First-principles data

the Nb-Ru compound Nb2Ru [I4/mmm, no. 139] was studied in PET-OMAD-S (machine-learned potential), where its Voigt–Reuss–Hill shear modulus equals 56.14 GPa, its VRH-averaged elastic modulus E equals 154.4 GPa, its elastic stiffness constant C11 equals 270.9 GPa, its elastic stiffness constant C12 equals 201.4 GPa, its elastic stiffness constant C13 equals 153.5 GPa and its elastic stiffness constant C33 equals 296.7 GPa.

Within PET-OMAD-S (machine-learned potential), Ti2GeN [R-3m, no. 166] is found to have a Voigt–Reuss–Hill shear modulus of 44.76 GPa, a VRH-averaged elastic modulus E of 122.9 GPa, an elastic stiffness constant C11 of 235.5 GPa, an elastic stiffness constant C12 of 106.1 GPa, an elastic stiffness constant C13 of 125.9 GPa and an elastic stiffness constant C33 of 272.5 GPa.

CaOsRuO6 (calcium osmium ruthenium oxide) [P312, no. 149] was studied in MACE-MPA-0 (machine-learned potential), where its Voigt–Reuss–Hill shear modulus equals 30.27 GPa, its VRH-averaged elastic modulus E equals 79.49 GPa, its elastic stiffness constant C11 equals 162.0 GPa, its elastic stiffness constant C12 equals 77.82 GPa, its elastic stiffness constant C13 equals 45.98 GPa and its elastic stiffness constant C33 equals 64.46 GPa.

Within Stillinger-Weber (force field), Cd5ZnSe3STe2 [Cm, no. 8] is found to have a Voigt–Reuss–Hill shear modulus of 28.74 GPa, a VRH-averaged elastic modulus E of 73.21 GPa, a highest Gamma-point phonon wavenumber of the calculated cell of 350.9 1/cm, an enthalpy of mixing ΔH_mix from the Cm end members Cd5ZnSe4Te2 and Cd5ZnS4Te2 of 1.437 meV atom⁻¹, a Poisson's ratio (Voigt–Reuss–Hill average) of 0.274 and a polycrystalline longitudinal elastic wave velocity v_l of 4.047 km s⁻¹.

Within PET-MAD-S 1.6 (machine-learned potential), Tl3In2I5 (thallium indium iodide) [C2/m, no. 12] is found to have a Voigt–Reuss–Hill shear modulus of 4.83 GPa, a VRH-averaged elastic modulus E of 13.11 GPa, a Poisson's ratio (Voigt–Reuss–Hill average) of 0.358, a polycrystalline longitudinal elastic wave velocity v_l of 1.952 km s⁻¹, a v_t (polycrystal) of 0.918 km s⁻¹ and a Debye temperature derived from elastic moduli of 87.93 K.

Within SevenNet-l3i5 (machine-learned potential), the Au-Pd compound Au4Pd3 [I4/mmm, no. 139] is found to have a Voigt–Reuss–Hill shear modulus of 27.67 GPa, a VRH-averaged elastic modulus E of 77.61 GPa, an elastic stiffness constant C11 of 175.7 GPa, an elastic stiffness constant C12 of 94.53 GPa, an elastic stiffness constant C13 of 125.6 GPa and an elastic stiffness constant C33 of 154.6 GPa.

MgCdHg2Te4 (magnesium cadmium mercury telluride) [Pm, no. 6] was studied in PET-MAD-S 1.6 (machine-learned potential), where its Voigt–Reuss–Hill shear modulus equals 12.93 GPa, its VRH-averaged elastic modulus E equals 34.90 GPa, its Poisson's ratio (Voigt–Reuss–Hill average) equals 0.349, its polycrystalline longitudinal elastic wave velocity v_l equals 2.999 km s⁻¹, its v_t (polycrystal) equals 1.442 km s⁻¹ and its Debye temperature derived from elastic moduli equals 147.6 K.

the Hf-Rh-Pt-Au compound HfRhPtAu [Pmmm, no. 47] was studied in PET-OMAD-S (machine-learned potential), where its Voigt–Reuss–Hill shear modulus equals 101.8 GPa, its VRH-averaged elastic modulus E equals 263.4 GPa, its Poisson's ratio (Voigt–Reuss–Hill average) equals 0.293, its polycrystalline longitudinal elastic wave velocity v_l equals 4.440 km s⁻¹, its v_t (polycrystal) equals 2.402 km s⁻¹ and its Debye temperature derived from elastic moduli equals 317.8 K.

Within PET-MAD-S 1.6 (machine-learned potential), Cs3F2Cl [P-3m1, no. 164] is found to have a Voigt–Reuss–Hill shear modulus of 9.44 GPa, a VRH-averaged elastic modulus E of 24.55 GPa, an elastic stiffness constant C11 of 30.95 GPa, an elastic stiffness constant C12 of 12.94 GPa, an elastic stiffness constant C13 of 16.99 GPa and an elastic stiffness constant C33 of 29.26 GPa.

In4GaAs4P [Imm2] was studied in MACE-MPA-0 (machine-learned potential), where its Voigt–Reuss–Hill shear modulus equals 23.86 GPa, its VRH-averaged elastic modulus E equals 62.66 GPa, its highest Gamma-point phonon wavenumber of the calculated cell equals 302.9 1/cm, its enthalpy of mixing ΔH_mix from the Imm2 end members Ga5As4P and In5As4P equals 14.02 meV atom⁻¹, its Poisson's ratio (Voigt–Reuss–Hill average) equals 0.313 and its empirically estimated Vickers hardness equals 3.603 GPa.

Cd7S2Te5 [R3m] was studied in DFT-PBEsol, where its Voigt–Reuss–Hill shear modulus equals 14.56 GPa, its VRH-averaged elastic modulus E equals 39.39 GPa, its elastic stiffness constant C11 equals 67.64 GPa, its elastic stiffness constant C12 equals 33.79 GPa, its elastic stiffness constant C13 equals 31.19 GPa and its elastic stiffness constant C33 equals 74.75 GPa.

Within MACE-MPA-0 (machine-learned potential), La6Ti3O2 [I4/mmm] is found to have a Voigt–Reuss–Hill shear modulus of 16.09 GPa, a VRH-averaged elastic modulus E of 42.47 GPa, an elastic stiffness constant C11 of 70.34 GPa, an elastic stiffness constant C12 of 26.76 GPa, an elastic stiffness constant C13 of 31.48 GPa and an elastic stiffness constant C33 of 42.54 GPa.

Within DFT-PBEsol, MgBi2O6 (magnesium bismuth oxide) [P-31m, no. 162] is found to have a Voigt–Reuss–Hill shear modulus of 47.13 GPa, a VRH-averaged elastic modulus E of 122.8 GPa, an elastic stiffness constant C11 of 214.2 GPa, an elastic stiffness constant C12 of 114.4 GPa and an elastic stiffness constant C13 of 62.01 GPa.

Within hybrid DFT (HSE06), In3BiTa4O16 (indium bismuth tantalum oxide) [P1, no. 1] is found to have a Voigt–Reuss–Hill shear modulus of 66.91 GPa, a VRH-averaged elastic modulus E of 176.6 GPa, a highest Gamma-point phonon wavenumber of the calculated cell of 878.1 1/cm, a Poisson's ratio (Voigt–Reuss–Hill average) of 0.320, a polycrystalline longitudinal elastic wave velocity v_l of 5.447 km s⁻¹ and a v_t (polycrystal) of 2.804 km s⁻¹.

Hg4SSeTe2 [I-42m, no. 121] was studied in Stillinger-Weber (force field), where its Voigt–Reuss–Hill shear modulus equals 16.59 GPa, its VRH-averaged elastic modulus E equals 44.73 GPa, its elastic stiffness constant C11 equals 65.14 GPa, its elastic stiffness constant C12 equals 39.33 GPa, its elastic stiffness constant C13 equals 41.51 GPa and its elastic stiffness constant C33 equals 66.61 GPa.

MgCd2HgSSe3 [Pm] was studied in MACE-MPA-0 (machine-learned potential), where its Voigt–Reuss–Hill shear modulus equals 14.36 GPa, its VRH-averaged elastic modulus E equals 38.64 GPa, its highest Gamma-point phonon wavenumber of the calculated cell equals 281.4 1/cm, its enthalpy of mixing ΔH_mix from the Amm2 end members Cd3HgSSe3 and Mg3HgSSe3 equals 4.240 meV atom⁻¹, its Poisson's ratio (Voigt–Reuss–Hill average) equals 0.345 and its polycrystalline longitudinal elastic wave velocity v_l equals 3.416 km s⁻¹.